Compound	Symmetry	Method	Remark	Maximum magnetic moment on an individual atom [μB]	Magnetization [T]	Magnitude of the spin polarisation of the Fermi-level density of states [%]	Energy by which FM order is favored over the best competing order [meV per magnetic atom]
C3 Fe17 Tm2	R$\bar{3}$m	r2SCAN meta-GGA	4f moments left out	3.00	1.80	39	141